[hybrid DFT (HSE06)] FeAsP (#10): computed Eg^dir = 1.73 eV, computed Eg (with SOC) = 1.18 eV
[DFT (r2SCAN)] Rh₄Pt₃ (#44): volume per atom = 14.4 A^3/atom
[DFT (r2SCAN)] Pt₃B (#17): reflectivity at 450 nm = 53 %, reflectivity at 550 nm = 57 %, reflectivity at 633 nm = 60 %, reflectivity at 650 nm = 60 %
[DFT (r2SCAN)] Y₂PdZn (#123): energy width ΔE of the hyperbolic window = 0.00 eV, interband ε2 averaged over 800–2500 nm = 33
[DFT (r2SCAN)] ZrTi3Co2 (Cmcm): C44 = 17.1 GPa, C55 = 66.9 GPa, C66 = 10.6 GPa
[DFT (r2SCAN)] AgGaGeS4 (P1): hole effective mass at 3° from [110] = 1.7 m_0, hole effective mass at 12° from [1−10] = 12 m_0, mh at 12° to the (001) plane normal = 26 m_0
[DFT (r2SCAN)] Y2Ta4Zn3N3 (C2/c): Vzz at the Y nucleus = 8.61 ×10²¹ V/m², EFG asymmetry parameter η at the Y site = 0.12
[r²SCAN+rVV10] CsCmS4 (P4/nbm): energy above the convex hull = 9 meV per atom, energy of cohesion = 4.28 eV/atom, volumetric mass density = 5.42 g/cm^3, net magnetic moment = 0.00 μB per formula unit, E_form (SOC) = -1.399 eV/atom
[GW (G0W0 from r²SCAN)] Sr₂Sn (#62): computed Eg^dir = 0.75 eV, quasiparticle residue at the top of the valence band = 0.73, quasiparticle weight at the conduction band minimum = 0.74, computed Eg (with SOC) = 0.73 eV, computed smallest direct gap including spin–orbit coupling (SOC) = 0.73 eV
[DFT (r2SCAN)] Ag₂PdF₄ (#139): mean Bader effective charge QB of Ag = 0.79 e, mean Bader effective charge QB of Pd = 1.07 e, mean Bader effective charge QB of F = -0.66 e
[hybrid DFT (HSE06)] K₂MgMnF₆ (#123): computed Eg^dir = 5.77 eV
[DFT (r2SCAN)] ScMgIr (P-62m): Sc 3d electron count per atom (filled states) = 1.8, EF-referenced center of mass of the occupied Sc 3d partial DOS = -2.47 eV, Ir 5d electron count per atom (filled states) = 8.5, EF-referenced center of mass of the occupied Ir 5d partial DOS = -2.61 eV